Simulation summary

a-InGaZnO4 model prepared by cooling at 3 K/ps, O atom (neighbours Ga at 1.95 Å (which has 4 O), Ga at 2.00 Å (4 O), In at 2.07 Å (4 O), Zn at 2.11 Å (5 O); 2.44 Å from the defect) at an O vacancy (charge +2; the missing O was bonded to 2 In, 1 Ga and 1 Zn; nearest metals Zn at 2.0 Å, In at 2.4 Å, Ga at 2.6 Å, In at 2.8 Å and Zn at 3.2 Å) by r²SCAN with a full core hole (remark: such values missed their lab check; a learned potential made the glass) -> shift of the onset of the O K-edge absorption (relative to the same atom without the defect) 0.62 eV, shift of the centroid of the O K-edge absorption (relative to the same atom without the defect) -0.04 eV